Computed values

Al2CaCu4Hf in P-6m2 | GGA-PBEsol (remark: without LO-TO splitting) | top zone-centre optical mode 322 cm^-1